* tetragonal Ag2AuSbSe4 (I-4): r²SCAN+rVV10 DOS(E_F) (with SOC) 0.016 per eV per atom
* monoclinic FeSiP6 (C2/m): r2SCAN meta-GGA plasma frequency 0.60 eV, Fermi velocity v_F (rms) 3.02 ×10⁵ m/s, product of electrical resistivity ρ and carrier mean free path λ 433 ×10⁻¹⁶ Ω m², ω_p,min 0.50 eV, ħω_p (max) 0.69 eV, best-axis ρλ 343 ×10⁻¹⁶ Ω m²
* PtSiS (P213): r2SCAN meta-GGA bulk-to-shear modulus ratio 1.72, longitudinal acoustic velocity 5.71 km s⁻¹, v_t 3.27 km s⁻¹, average sound velocity 3.63 km s⁻¹, θ_Debye 426 K, minimum lattice thermal conductivity κ_min 1.1 W/m-K
* cubic TiTaWMo (F-43m): r2SCAN meta-GGA Ta–W nearest-neighbor distance 2.77 angstrom, Ti–Mo nearest-neighbor distance 2.77 angstrom, Ti–W nearest-neighbor distance 2.77 angstrom
* Sr3Pd7In2 (R-3m): r2SCAN meta-GGA formation enthalpy -0.66 eV per atom
* triclinic IO3 (P-1): HSE06 hybrid DFT computed direct band gap 3.50 eV, computed energy gap including spin-orbit interaction 3.46 eV, computed direct band gap with SOC 3.49 eV
* hexagonal BaSr2Au6 (P6/mmm): r2SCAN meta-GGA Sr NQCC (absolute value) 5.22 MHz, highest pure quadrupole resonance frequency of strontium 0.870 MHz
* tetragonal CaNi4Si2 (I4/mcm): r2SCAN meta-GGA zz component of the Ca electric-field-gradient tensor in its principal axis system 5.79 ×10²¹ V/m², electric field gradient asymmetry η at the calcium nucleus 0.00, Ca NQCC (absolute value) 5.72 MHz, highest pure quadrupole resonance frequency of calcium 1.22 MHz, zz component of the Ni electric-field-gradient tensor in its principal axis system -4.08 ×10²¹ V/m², electric field gradient asymmetry η at the nickel nucleus 0.15
* tetragonal Fe3Pt12Ga (P4/mmm): r2SCAN meta-GGA 3d-projected electron count per Fe site in the occupied bands 6.3, occupied Fe 3d band centre relative to E_F -4.24 eV, 5d-projected electron count per Pt site in the occupied bands 9.0, occupied Pt 5d band centre relative to E_F -3.63 eV, 4s-projected electron count per Ga site in the occupied bands 1.3, occupied Ga 4s band centre relative to E_F -6.98 eV
* tetragonal HfNi5Sb (P4/mmm): r2SCAN meta-GGA stiffness matrix element C11 197 GPa, stiffness matrix element C12 147 GPa, stiffness matrix element C13 135 GPa, stiffness matrix element C33 227 GPa, stiffness matrix element C44 51.8 GPa, stiffness matrix element C66 87.8 GPa
* Y2MgRh4As3 (P-4m2): r2SCAN meta-GGA mean ε2 over 800–2500 nm (interband only, no Drude term) 33
* PtAuZn4 (C2/m): r2SCAN meta-GGA N(E_F) 0.31 per eV per atom